DFT results

crystal, symmetry, functional, result
TiWGeSi3, P4/mmm, GGA-PBEsol, elastic stiffness coefficient c33 356.5 GPa; elastic stiffness coefficient c44 186.1 GPa; ν_H 0.189; isotropic aggregate V_P 6.863 km s⁻¹; isotropic aggregate V_S 4.252 km s⁻¹; Debye temperature Θ_D from the average sound velocity 579.4 K
RhLa2CaBa, P4/mmm, GGA-PBEsol, elastic stiffness coefficient c33 52.33 GPa; elastic stiffness coefficient c44 11.97 GPa; isotropically averaged Drude plasma energy 2.691 eV; in-plane Drude plasma frequency 2.825 eV; Drude plasma energy ħω_p along the c axis 2.399 eV; orientation-averaged ρλ product 21.08 10⁻¹⁶ Ω m²
InHf4MgN2, P-6m2, GGA-PBEsol, elastic stiffness coefficient c33 211.7 GPa; elastic stiffness coefficient c44 82.13 GPa; ν_H 0.242; isotropic aggregate V_P 4.751 km s⁻¹; isotropic aggregate V_S 2.773 km s⁻¹; Debye temperature Θ_D from the average sound velocity 358.4 K
ZnAu3Ag2, P4/mmm, GGA-PBEsol, elastic stiffness coefficient c33 164.3 GPa; elastic stiffness coefficient c44 46.19 GPa; ν_H 0.398; isotropic aggregate V_P 3.556 km s⁻¹; isotropic aggregate V_S 1.466 km s⁻¹; Debye temperature Θ_D from the average sound velocity 194.8 K